DFT results

compound; symmetry; method; mean Bader basin volume (Cd) [Å³]; mean Bader basin volume (Sn) [Å³]; mean Bader basin volume (As) [Å³]; mean Bader basin volume (P) [Å³]
ordered CdSnAs0.5P1.5; No. 5; r²SCAN+rVV10; 22.1; 22.9; 30.9; 28.6